Simulation summary

We ran PBEsol ΔSCF on r2SCAN+rVV10 geometries on a surface Ru atom (bonded to 6 Al and 4 Ru, and to F of the adsorbate; level with the adsorbate-free surface's top heavy atom; one of 2 alike) beside reacted F2 (split into 2 × F (on Al and Ru)) on clean (110) surface of RuAl (coverage 1.00 per nm²) (remark: its lab check passed, but had no case like this; other products may be lower) and found that its core-level Ru 3d5/2 binding-energy shift (relative to the substrate's own line) is -0.11 eV.
When P21/c ZrO₂ with 6.25% of the cations replaced by In and 6.25% by Nb (stress-free, one quasi-random Zr28In2Nb2O64 cell) is calculated with LDA (remark: not checked against measurements), the shortest edge of the pseudocubic cell is 5.076 Å, the middle edge of the pseudocubic cell is 5.176 Å and the longest edge of the pseudocubic cell is 5.233 Å.
We ran LDA on r2SCAN+rVV10 geometries on the short-circuited Ta(110)/Pca2_1-Hf₀.₅Zr₀.₅O₂(001)/Ta(110) heterostructure (8 cation planes thick, ordered alloy, bcc Ta strained to fit the film, abrupt single-domain model, polarization counted from cubic fluorite) (remark: the same calculation in HSE06 missed its lab check) and found that its electron barrier (interface that the polarization points away from) is 0.97 eV, its electron barrier (interface that the polarization points toward) is 1.29 eV, its hole barrier (interface that the polarization points away from) is 3.03 eV and its hole barrier (interface that the polarization points toward) is 2.71 eV.
When a surface Hf atom (bonded to 6 O, and to Cl of the adsorbate; 1.8 Å below the adsorbate-free surface's top heavy atom) beside intact adsorbed AlMe2Cl on hydroxylated monoclinic HfO2(-111), with 2.3 terminal OH and 2.3 bridging OH per nm² (coverage 0.76 per nm²) is calculated with PBEsol ΔSCF on r2SCAN+rVV10 geometries (remark: its lab check passed, but had no case like this; less sure for a transition metal in a compound), the core-level Hf 4f7/2 binding-energy shift (relative to the substrate's own line) is 0.10 eV.
We ran r2SCAN+rVV10 on a surface Si atom (bonded to 3 C, and to Hf of the adsorbate; 0.2 Å above the adsorbate-free surface's top heavy atom) beside the adsorbed product of the step Si-H* + Hf(NMe2)4 → Si-Hf(NMe2)3* + HNMe2 on 4H-SiC(0001), with one H on each top Si atom (coverage 1.02 per nm²) (remark: the product may have lower forms) and found that its bond length Si-C is 1.93 Å and its bond length Si-Hf (to the adsorbate) is 2.92 Å.
We ran DD-PBE0 on O vacancy in amorphous In–Ga–Zn–O with a cation ratio In:Ga:Zn of 1:3:6 (154-atom sample no. 4) (remark: a learned potential made the glass; not checked against measurements; corrected for the glass's own relaxation) and found that its transition level below conduction band (+2/0, between each charge's most stable site) is 0.50 eV.
We ran HSE06 on r2SCAN geometries on an O atom (bonded to 1 In, 1 Ga and 1 Zn at 1.84 to 2.12 Å) in a-InGaZnO₄ at a low density of 4.75 g/cm³ (defect-free, quenched sample 5) (remark: such values missed their lab check; a learned potential made the glass) and found that its quadrupole coupling C_Q of ¹⁷O is 3.62 MHz.
We ran rev-vdW-DF2 on RuO(EtCp) adsorbed on Ru(10-11) and found that its net Bader charge on the adsorbate is -0.52 e, its work function change on adsorption (one adsorbate per 0.93 nm²) is -1.10 eV and its highest harmonic wavenumber of the adsorbate is 3151 cm-1.
We ran transition-state theory on rev-vdW-DF2//r2SCAN+rVV10 on butylphosphonic acid adsorbed on clean Mo(110) (1.12 nm² cell, gas at 10 Pa) (remark: this method missed its lab check on desorption) and found that its log10 of the equilibrium fractional coverage by the intact molecule, ignoring reactions (250 °C) is 0.0.
When an O atom (bonded to 4 In; 3.58 Å from the defect) at an O vacancy holding one H (charge -1; as H on metal; the missing O was bonded to 3 In; nearest metals In at 2.1 Å, In at 2.1 Å, In at 2.2 Å, Ga at 3.3 Å and In at 3.3 Å) in amorphous In-Ga-Zn oxide (In:Ga:Zn = 2:1:2) is calculated with r2SCAN (remark: such values missed their lab check; a learned potential made the glass; metals trap two of the electrons, and in HSE06 such forms are almost never as stable as charge +1), the quadrupole coupling C_Q of ¹⁷O is -2.71 MHz and the field-gradient asymmetry η is 0.50.
We ran HSE06 ΔSCF on r2SCAN+rVV10 geometries on an N atom (in C4H13N2Si; bonded to 2 C and Si; one of 2 alike) of the adsorbed product of the step N-H* + SiH(NMe2)3 → N-SiH(NMe2)2* + HNMe2 on β-Si3N4(0001) with 6.0 NH2 and 6.0 NH per nm² (coverage 0.67 per nm²) (remark: not checked against measurements; the product may have lower forms) and found that its core-level N 1s binding-energy shift (relative to N bonded to 2 C and Si in gaseous SiH(NMe2)3) is -1.13 eV.
When a C atom (bonded to 3 H and C; one of 3 alike) of gaseous triethylamine (NEt3) (isolated molecule) is calculated with r2SCAN ΔSCF on r2SCAN+rVV10 geometries, the core-level C 1s binding energy (from the vacuum level, calibrated to one measured line) is 290.36 eV, the core-level C 1s binding-energy shift (relative to C bonded to 4 H in gaseous CH4) is -0.48 eV, the initial-state part of the C 1s shift (relative to C bonded to 4 H in gaseous CH4) is 0.16 eV and the final-state (screening) part of the C 1s shift (relative to C bonded to 4 H in gaseous CH4) is -0.64 eV.
We ran transition-state theory on optB88-vdW//r2SCAN+rVV10 on tricarbonyl(trimethylenemethane)ruthenium adsorbed on a full inhibitor layer of methanesulfonic acid (bound by MeSO3H + OH* → CH3SO3* + H2O; 3.4 per nm²), less one molecule per cell, on amorphous SiO2 with 4.1 OH per nm² (1.45 nm² cell) (remark: not checked against measurements; one patch of a glass that a learned potential made; the slab has a lower form; with estimated vibrations) and found that its Arrhenius activation energy of molecular desorption (250 °C) is 0.94 eV, its log10 of the rate constant of molecular desorption in s⁻¹ (150 °C) is 6.3, its log10 of the rate constant of molecular desorption in s⁻¹ (250 °C) is 8.5 and its log10 of the rate constant of molecular desorption in s⁻¹ (350 °C) is 9.9.
We ran transition-state theory on r2SCAN+rVV10 on the reaction C4H9* → C4H8 + H* at a full inhibitor layer of butanethiol (bound by BuSH → C4H9* + S* + ½ H2; 2.7 per nm²) on bare W(110) (1.48 nm² cell) (remark: this method missed its lab check on layers' densities and losses; the loss may only thin the layer) and found that its log10 of the net rate per site in s⁻¹, ignoring competing reactions (150 °C) is 3.1, its log10 of the net rate per site in s⁻¹, ignoring competing reactions (250 °C) is 6.0, its log10 of the net rate per site in s⁻¹, ignoring competing reactions (350 °C) is 8.0 and its log10 of the net rate per site in s⁻¹, ignoring competing reactions (450 °C) is 9.3.
We ran r2SCAN + a Boltzmann size-effect model on orthorhombic RuSb (No. 62) (averaged over orientations, single crystal with fully diffuse surfaces) (remark: not checked against measurements; its bulk resistivity comes from a calculation that missed its lab check) and found that its square-wire resistivity at 295 K (5 nm wide) is 94.7 μΩ cm, its square-wire resistivity at 295 K (10 nm wide) is 80.7 μΩ cm, its square-wire resistivity at 295 K (20 nm wide) is 74.0 μΩ cm and its square-wire resistivity at 295 K (50 nm wide) is 70.2 μΩ cm.
When the surface reaction cyclo[CH₂CH₂CH₂CH₂CH₂CH₂CHCH](ads) → cyclo[CH₂CH₂CH₂CHCH₂CH₂CHCH](ads) + H(ads) on Rh(111) is calculated with harmonic transition-state theory on RPBE//rev-vdW-DF2, the log10 of the forward rate constant in s⁻¹ (200 °C) is -1.2, the log10 of the forward rate constant in s⁻¹ (300 °C) is 1.2, the log10 of the forward rate constant in s⁻¹ (400 °C) is 2.8, the log10 of the backward rate constant in s⁻¹ (300 °C, per site at unit coverages) is 9.3 and the log10 of the reaction probability per collision from the gas (300 °C) is -14.6.
When gaseous Ga(NHMe)3 (name: tris(methylamido)gallium) is calculated with r2SCAN-D4//ωB97X-D3(BJ) (remark: not checked against measurements), the adiabatic ionization energy is 7.50 eV.
When Te on Si's site next to interstitial O in diamond cubic Si (Fd-3m) (charge +2, atom: Si with 1 O at 1.60 Å, 2 Si at 2.31 Å and 1 Te at 2.62 Å, 1.6 Å from the defect) is calculated with PBEsol ΔSCF on r2SCAN geometries (remark: such values missed their lab check; one k-point can split like atoms by about 0.3 eV; the frozen core may make Si's shifts 10 to 20% too large; less sure, as charge may have moved towards the hole), the core-level Si 2p binding-energy shift (relative to the perfect crystal) is 1.72 eV.
We ran r2SCAN + Boltzmann transport on hcp Ru(0001) under a monolayer of hexagonal BN (101 Å² surface cell) (remark: this method missed its lab check) and found that its diffuseness 1 - p of electron scattering (share of drift momentum lost, 0 if specular) is 0.038 and its added resistivity times thickness per surface of a thick film is 0.27 μΩ cm nm.
When gaseous W(iPr)Cl5 (name: pentachloro(isopropyl)tungsten) is calculated with ωB97X-D3(BJ), the Hirshfeld charge on the W atom is 0.56 e, the Hirshfeld charge on the isopropyl ligand is -0.01 e, the least positive Hirshfeld charge on one Cl atom is -0.16 e and the most positive Hirshfeld charge on one Cl atom is -0.06 e.
We ran ωB97M-V/SMD//B3LYP-D4 on the intermediate species in Si–O bond rupture via F⁻ attack on Si(OH)₃-OSiH₃ (a molecular model of SiO₂) in aqueous medium (no further explicit waters, etchant at 1 mol/L, associative path; at this point: adduct) and found that its Si-O Wiberg bond order (bond to the leaving group) is 0.55, its intrinsic atomic orbital charge on the central Si is 1.90 e, its intrinsic atomic orbital charge on the leaving O is -1.05 e and its Si-F Wiberg bond order (new bond) is 0.45.
We ran r2SCAN on polar orthorhombic (Pca21) Hf₀.₅Zr₀.₅O₂ with Ce on 6.25% of the cation sites ((001) film at -1% biaxial strain, one quasi-random Hf15Zr15Ce2O64 cell, uniform polarization reversal through the tetragonal structure) (remark: the same calculation in r2SCAN+rVV10 missed its lab check; real films switch at far lower fields) and found that its intrinsic coercive field from the path's steepest slope (forward) is 12.3 MV/cm and its intrinsic coercive field from the path's steepest slope (backward) is 11.8 MV/cm.
We ran r2SCAN-D4//PBE0-D3(BJ) on the gas-phase reaction Ru(acac)2 → Ru(acac) + acac (acac: acetylacetonato) (remark: not checked against measurements; a ground state's spin is unsure) and found that its bond dissociation enthalpy at 298 K is 461.9 kJ/mol.
We ran r2SCAN on an In atom (bonded to 6 O; 3.86 Å from the defect) at an O vacancy holding one H (charge -1; as H on metal; the missing O was bonded to 3 Ga; nearest metals Ga at 1.9 Å, Ga at 2.0 Å, Ga at 2.6 Å, Ga at 3.2 Å and Ga at 3.4 Å) in amorphous In-Ga oxide (In:Ga = 1:5) (remark: such values missed their lab check, which had only other elements; a learned potential made the glass; metals trap two of the electrons, and in HSE06 such forms are almost never as stable as charge +1) and found that its quadrupole coupling C_Q of ¹¹⁵In is -194 MHz and its field-gradient asymmetry η is 0.50.
We ran PBEsol on r2SCAN+rVV10 geometries on perovskite-type SrHfO₃ incorporating 1 Ga on the Hf sublattice and 1 H in the interstices per 8 formula units (lowest arrangement found, stress-free, space group P1, pseudocubic axes a ≤ b ≤ c) (remark: not checked against measurements) and found that its mean Born effective charge of Sr along a is 2.53 e, its mean Born effective charge of Sr along b is 2.52 e, its mean Born effective charge of Sr along c is 2.50 e, its mean Born effective charge of Hf along a is 5.64 e, its mean Born effective charge of Hf along b is 5.65 e and its mean Born effective charge of Hf along c is 5.57 e.
When substitutional Al on the Zr site with a paired O vacancy at the 180° domain boundary on the (100) plane in polar Pca2₁ ZrO₂ (with the tetragonal pattern reversed and the polar layers in register, charge +1, defect at (0, 0, 0) and (-0.25, -0.25, 0.25) of the non-polar parent's cell, 3-fold O site, one defect per 51 Å² of wall) is calculated with PBEsol on r2SCAN+rVV10 geometries (remark: not checked against measurements; uncorrected for its images' field, which can attract the wall), the size of its energy difference between the two domains is 0.009 eV.
When Sb(OEt)3 adsorbed on hydroxylated α-Al2O3(0001), with 15.3 bridging OH per nm² (coverage 0.73 per nm², intact) is calculated with r2SCAN+rVV10, the net Bader charge on the adsorbate is 0.01 e and the vacuum level shift on adsorption is 0.18 eV.
When SiMeCl3 adsorbed on bare C54-TiSi2(001) (coverage 0.64 per nm², intact) is calculated with rev-vdW-DF2 (remark: the thin slab distorts; the surface is metastable, as it has a lower form; at best metastable, as a reacted form is lower in r2SCAN+rVV10), the shortest bond from adsorbate Cl to surface Ti is 2.73 Å.
When α-AuSe (r2SCAN structure, axes b < c < a) is calculated with HSE06 + Boltzmann transport with a constant mean free path (remark: the same calculation in r2SCAN missed its lab check; without dispersion, so weakly bound layers or chains may lie too far apart; its Fermi surface is small, so slight doping could change this greatly; a component's sign depends on the scattering that is assumed; so anisotropic that a polycrystal's value can lie far from the mean; numerically unsure, as it hardly conducts in one direction), the ordinary weak-field Hall coefficient at 295 K (negative if electron-like) (averaged over directions) is -32.3 ×10⁻¹⁰ m³/C.
When cubic Laves phase LaRh₂ (r2SCAN structure) is calculated with LAK + Boltzmann transport with a constant mean free path (remark: the same calculation in r2SCAN missed its lab check), the apparent carrier density from the size of the mean Hall coefficient at 295 K is 2.46 ×10²² cm⁻³ and the Hall mobility at 295 K per nm of mean free path is 1.44 cm²/(V s).
When the O-transfer channel of the gas-phase RhCl₃ + N₂O reaction leading to RhOCl₃ + N₂ is calculated with r2SCAN-D4//ωB97X-D3(BJ) (remark: the same calculation in ωB97M-V missed its lab check on activation energies; a ground state's spin is unsure), the activation enthalpy at 298 K (from separated reactants, singlet path) is 59.3 kJ/mol.
When the etch step XeF2(g) → F (on 3 Pd) + XeF (on 1 Pd) (XeF2 breaking its Xe-F bond) on clean Pd(111) (1.05 nm² cell) is calculated with RPBE//r2SCAN+rVV10 (remark: not checked against measurements; its electronic state is in doubt), the reaction energy (from the separated reactants to the product) is -0.63 eV.